Computed values

Crystal  Symmetry  Theory  Formation energy from the elements [eV per atom]
ScZnGe  Pnma  r2SCAN meta-GGA  -0.60